[LAK on r2SCAN geometries] a-InGaZnO (In:Ga:Zn = 1:4:1), O atom (bonded to 3 Ga; to 2 Ga without the defect; 2.74 Å from the defect) at an O vacancy holding one H (charge +1; as H on metal; the missing O was bonded to 3 Ga; nearest metals Ga at 1.7 Å, Ga at 1.9 Å, Ga at 2.4 Å, Ga at 3.6 Å and Ga at 3.8 Å) (remark: such values missed their lab check; a learned potential made the glass): electric quadrupole coupling constant C_Q of the O-17 nucleus = 4.92 MHz